First-principles data

At the MACE-MPA-0+D3(BJ) (machine-learned potential) level, tetragonal LiSr2AgO4 in P4/mmm shows a Hill shear modulus of 49.78 GPa, a Young's modulus (Voigt–Reuss–Hill average) of 125.3 GPa, a C11 of 216.4 GPa, a C12 of 47.12 GPa, a C13 of 26.07 GPa and a C33 of 158.7 GPa.
At the DD-r2SCANH level, tetragonal Ba4SbTe2Cl in I4/mmm shows a theoretical minimum direct band gap of 1.692 eV.
At the TASK level, monoclinic Zn2Cd2SeTe3 in C2 shows a theoretical minimum direct band gap of 2.069 eV.
At the r2SCAN level, CsKS in F-43m shows an effective mass of electrons of 0.37 m_e.